[SevenNet-0 (machine-learned potential)] Ni2B (space group I4/mcm), (101) surface, 6.4 Å slab: E_surf = 1.9 J m-2
[DFT-LDA] Zr2CSn MAX phase (space group P6_3/mmc), (11-20) surface, 8.4 Å slab (remark: doubtful: it includes the strain energy of another functional's geometry): E_surf = 2.2 J m-2
[PW91] CdZnO2 (space group P4/mmm), (110) surface, 4.5 Å film: E_surf = 0.6 J m-2
[PET-MAD-S 1.6 (machine-learned potential)] MoW2N3 (space group Cm), (010) surface, 5.7 Å slab: E_surf = 2.0 J m-2
[r²SCAN] HfOs2 (space group P63/mmc), (10-10) surface, 13.5 Å film (remark: doubtful: it includes the strain energy of another functional's geometry): E_surf = 3.0 J m-2
[PET-OMAD-S (machine-learned potential)] ScVSi2 (space group Pmn21), (100) surface, 7.2 Å film: E_surf = 1.7 J m-2
[GGA-PBE] Ni2GeSi (space group Pmc2_1), (010) surface, 17.2 Å slab: E_surf = 1.9 J m-2
[GGA-PBE] NiMoSi (space group F-43m), (110) surface, 7.9 Å slab: E_surf = 1.7 J m-2
[GGA-PBE] FeTeSe (space group Pmn21), (100) surface, 3.7 Å film (remark: doubtful: it includes the strain energy of another functional's geometry): E_surf = 0.7 J m-2
[rev-vdW-DF2] TiRuHfN3 (space group Imm2), (010) surface, 6.2 Å slab (remark: doubtful: it includes the strain energy of another functional's geometry): E_surf = 1.5 J m-2
[PET-OMat-S (machine-learned potential)] Zn4CdSe5 (space group R3m), (11-20) surface, 6.2 Å slab: E_surf = 0.3 J m-2
[GGA-PBEsol] AlTlPAs (space group P3m1), (11-20) surface, 4.1 Å slab: E_surf = 0.4 J m-2